Computed values

r2SCAN with half a core hole predicts that an O atom (neighbours Ga at 1.84 Å (which has 4 O), In at 2.06 Å (4 O), In at 2.22 Å (6 O); 2.46 Å from the defect) at an O vacancy (charge +2; the missing O was bonded to 2 In and 1 Ga; nearest metals Ga at 2.1 Å, In at 2.5 Å, In at 2.5 Å, Ga at 2.6 Å and Ga at 3.3 Å) in non-crystalline InGaZnO₄ (1 eV broadening, energy scale calibrated to ZnO's measured peak) (remark: such values missed their lab check; a learned potential made the glass) has an onset of the O K-edge absorption (where the cross-section reaches 0.25 Mb) of 531.52 eV, a centroid of the O K-edge absorption (over 528 to 548 eV) of 538.41 eV, a peak energy of the O K-edge absorption (1st of 2 peaks) of 536.5 eV and a peak energy of the O K-edge absorption (2nd of 2 peaks) of 540.3 eV.
r2SCAN+rVV10 predicts that one N2 molecule in glassy SiO₂ (at one cell's bottleneck, in a ring of 9 Si and 9 O atoms, centred 2.23 Å from the nearest atom of the undisturbed glass, closest contact N to O 2.60 Å) (remark: not checked against measurements; a learned potential made the glass) has a barrier to permeation (highest point of the easiest path through the glass, relative to the free gas) of 0.87 eV, a barrier to diffusion (highest point of the easiest path through the glass, relative to the lowest site) of 1.17 eV and a zero-point correction to the barrier to permeation of 0.05 eV.